Calculated properties

Calculations on Ti4HfMnN5 (P4/nmm) with r²SCAN yield a bulk modulus of 231 GPa.

With r²SCAN, we obtain for MgVBe2 (P4/mmm) a density of 3.12 g/cm³, an energy above competing phases of 371 meV/atom, a cohesive energy of 3.31 eV/atom and a states at Fermi level of 0.36 per eV per atom.

With r²SCAN, we obtain for SnCu3Li7Na4Te9 (C2221) a density of 4.42 g/cm³, an energy above competing phases of 60 meV/atom and a cohesive energy of 2.92 eV/atom.

Calculations on WHfBaO6 (Pnnm) with r²SCAN yield a net moment of 0.00 μB/atom.